Simulation summary

r2SCAN gives Co2Hf2N5Nb (P-3m1, #164) (remark: the magnetic order is undecided) a magnetic moment of 0.4 μB/atom.
r2SCAN predicts that Hf3N3Y (R3m, #160) has a magnetic moment of 0.0 μB/atom.
PBEsol gives Mn3NTi3 (Fd-3m, #227) a magnetic moment of 0.0 μB/atom.
r2SCAN+U predicts that Fe2(O2)(P2O7) (C2/c) has a magnetic moment of 0.0 μB/atom.
r2SCAN gives S5SiSr2Zn (P21/c, #14) a magnetic moment of 0.0 μB/atom.
r2SCAN+U predicts that Ti2GeO5 (P-3) has a magnetic moment of 0.0 μB/atom.
r2SCAN predicts that CrSi3W4 (I4/mcm, #140) has a magnetic moment of 0.0 μB/atom.
r2SCAN+U predicts that CoMnO5Y (Pbam, #55) has a magnetic moment of 0.0 μB/atom.